With DSH, we obtain for Cd2HfTiO6 (space group R3) (uniaxial strain ∥ [0001]: +1.5%) a calculated minimum direct energy gap of 5.418 eV.
Calculations on ScPt2Si2 (space group I4/mmm) with MACE-MPA-0 (machine-learned potential) yield a bulk modulus B of 159 GPa.
Calculations on VTe2 (space group Pa-3) with LDA yield a largest single-site spin moment (m_max) of 2.222 μB, a total energy relative to the octahedrally coordinated 1T polytype of 155.2 meV/atom, a VRH shear modulus G of 42.98 GPa, a VRH Young's modulus of 108.3 GPa, a Poisson's ratio (Hill) of 0.260 and a longitudinal sound speed in the polycrystalline material of 4.345 km/s.
With TM, we obtain for Au3Ni5 (space group I-4m2) a magnetic moment of 0.31 Bohr magnetons per atom.
Calculations on GdVO3 (space group Pm-3m) (cell parameters taken from PrVO3) with PBEsol+U+SOC (remark: doubtful) yield a magnetic moment of 1.51 Bohr magnetons per atom.
With r2SCAN, we obtain for CaPt2Au4 (space group I4/mmm) (-2.4% uniaxial strain along [110]) a calculated energy band gap of 0.00 eV.
With LDA, we obtain for CaInF6 (space group Fm-3m) an E_f of -2.80 eV/atom.
With r2SCAN, we obtain for La5Ag4Al (space group P4/mmm) an atomic volume of 27.7 Å^3/atom.